Simulation summary

compound; symmetry; system; functional; largest spin moment on one atom [μB]
HgMnS2; No. 8; at the lattice parameters of CdMnS2; DFT (PBE); 3.972
SrCaTiMnO6; No. 47; under biaxial strain of -1.5% in the (001) plane; RPBE; 2.580